DFT results

Task: estimate the r2SCAN+D3(BJ) result for a neutral Hg vacancy in LiHg3 (space group P63/mmc) (24-atom cell, Hg-rich) (remark: doubtful: it includes the strain energy of another functional's geometry).
Answer: defect formation energy 0.65 eV

Task: estimate the rev-vdW-DF2 result for epsilon-FeSi (space group #198) (remark: doubtful: it includes the strain energy of another functional's geometry).
Answer: enthalpy of formation -0.53 eV atom⁻¹
Measurements on FeSi (P213) find a formation enthalpy of -19.2 kcal/mol, or -0.416 eV/atom (298 K, listed as formation energy).

Task: estimate the DFT (PBEsol) result for Ti$_4$V$_4$Mn$_4$Fe$_3$Co (space group #107).
Answer: mean density of states in a window of roughly ±0.4 eV centred on E$_F$ 0.615 states/eV per atom and excess enthalpy over a mechanical mixture of P4mm TiVMnFe and P4mm TiVMnCo 0.608 meV atom⁻¹

Task: estimate the DFT (PBEsol) result for tellurium-site arsenic (AsTe) (site 1 of 3) in a sheet of Hf$_2$ZrSe$_3$Te$_3$ (16.7% As-doped).
Answer: thickness d from the bottommost to the topmost atom 3.707 Å, average nearest-neighbor distance at the 3-coordinate dopant site 2.624 Å and change in the in-plane area per atom -1.129 %